Simulation summary

With DFT-HSE06, we obtain for Sr5Ca3Mn5Ti3O24 (No. 1) a computed least direct gap of 2.07 eV.

Calculations on NaGd2OsO6 (No. 14) with DFT-HSE06 yield a computed least direct gap of 2.71 eV.

Calculations on MnPd2F8 (No. 15) with DFT-HSE06 yield a computed least direct gap of 2.24 eV.

Calculations on FrOsF6 (No. 148) with DFT-HSE06 yield a computed least direct gap of 3.82 eV.